Computed values

r²SCAN+rVV10 run on La4IrS3 (I4/mmm, tetragonal) finished: plasma frequency = 2.90 eV, rms Fermi velocity = 2.91 ×10⁵ m/s, resistivity times mean free path = 19.0 ×10⁻¹⁶ Ω m², lowest plasma frequency = 2.29 eV, highest plasma frequency = 3.16 eV, resistivity times mean free path along best axis = 17.2 ×10⁻¹⁶ Ω m²
r²SCAN+rVV10 run on Co(C4H6N8)(N3)2 (P-1, triclinic) finished: elastic constant (C24) = 22.4 GPa, elastic constant (C25) = 3.0 GPa, elastic constant (C26) = 3.1 GPa, elastic constant (C34) = 23.5 GPa, elastic constant (C35) = -0.9 GPa, elastic constant (C36) = 1.6 GPa
r²SCAN+rVV10 shifted to the HSE06 gap run on Ba3OTe2 (Pnma, orthorhombic) finished: calculated onset above band gap = 0.11 eV, onset of direct absorption at 10 per μm = 3.67 eV, direct absorption at 589 nm = 0.00 per μm, efficiency of an ideal solar cell 0.5 μm thick by direct absorption = 9.7 %
r2SCAN run on ScMgAg (P-62m, hexagonal) finished: volume = 20.7 Å³/atom
r2SCAN run on Ti2MnCu (P4/mmm, tetragonal) finished: magnetisation = 0.025 T, spin polarisation at Fermi level = -46 %
r2SCAN run on Ti4W2Al3C3 (C2/c) finished: electrons per atom (filled shells, C 2p) = 3.3, band centre from the Fermi level (filled shells, C 2p) = -4.59 eV
r2SCAN run on PdAu2In2 (R-3m) finished: nearest neighbours (Pd–In) = 2.83 Å, nearest neighbours (Au–Au) = 2.86 Å
r²SCAN+rVV10 run on K2CaHgBr6 (R3, rhombohedral) finished: hole mass (in the ab plane) = 2.6 m_e, hole mass (along c) = 1.3 m_e
r2SCAN run on Ba3Al2N4 (C2/c, monoclinic) finished: elastic constant (C44) = 57.8 GPa, elastic constant (C55) = 37.1 GPa, elastic constant (C66) = 40.5 GPa, elastic constant (C15) = -21.7 GPa, elastic constant (C25) = 8.2 GPa, elastic constant (C35) = 0.0 GPa
r2SCAN run on Hf2Fe2CoIrAl2 (P-4m2, tetragonal) finished: nearest neighbours (Hf–Co) = 2.59 Å, nearest neighbours (Hf–Fe) = 2.59 Å, nearest neighbours (Fe–Al) = 2.62 Å, nearest neighbours (Ir–Al) = 2.63 Å
r2SCAN run on Pt2AuAl (P4/mmm, tetragonal) finished: colour CIELAB (L*) = 83, colour CIELAB (a*) = 0.00, colour CIELAB (b*) = 11, colour CIELAB (C*) = 11
r2SCAN run on BaMgCuAs2 (I-4m2, tetragonal) finished: electrons per atom (filled shells, As 4p) = 4.6, band centre from the Fermi level (filled shells, As 4p) = -2.31 eV
r2SCAN run on CuPSe (Pnma) finished: colour CIELAB (L*) = 67, colour CIELAB (a*) = -4, colour CIELAB (b*) = -2, colour CIELAB (C*) = 5
r²SCAN+rVV10 run on TiTa2Te6 (C2/m) finished: mean Bader charge (Ti) = 1.47 e, mean Bader charge (Ta) = 1.32 e, mean Bader charge (Te) = -0.68 e
HSE06 run on CsV2Cl6 (C2/m, monoclinic) finished: sizes of the largest moments within atomic spheres (V) = 2.42 μB
r2SCAN run on La2Ni3AlSi4 (P-4m2, tetragonal) finished: states at the Fermi level per eV per atom of its element (La 5d) = 0.49, states at the Fermi level per eV per atom of its element (La 4f) = 0.081, states at the Fermi level per eV per atom of its element (Ni 3d) = 0.39, states at the Fermi level per eV per atom of its element (Al 3p) = 0.11, states at the Fermi level per eV per atom of its element (Si 3p) = 0.26
r2SCAN run on tetragonal SrBi2Ta2O9 finished: distance to the next valence band = 0.00 eV
r2SCAN run on Ni3Pt (P4/mmm) finished: site moments (Pt) = 0.29 μB
r²SCAN+U run on NiScF6 (R-3, rhombohedral) finished: volume = 13.0 Å³/atom
r²SCAN+rVV10 run on La3YO (Pm-3m, cubic) finished: interband ε2 (3 eV) = 8.4, interband ε2 (5 eV) = 3.2
r2SCAN run on ScIr7 (Fm-3m, cubic) finished: volume = 14.5 Å³/atom
r²SCAN+rVV10 run on CsHgNpS3 (Cmcm, orthorhombic) finished: mean electron effective mass = 0.38 m_e
r2SCAN run on Ru2HfGa (Fm-3m, cubic) finished: mean Bader charge (Ru) = -0.94 e, mean Bader charge (Hf) = 1.60 e, mean Bader charge (Ga) = 0.29 e
r2SCAN run on SrCu3 (Pmmn, orthorhombic) finished: colour CIELAB (L*) = 83, colour CIELAB (a*) = 1, colour CIELAB (b*) = 11, colour CIELAB (C*) = 11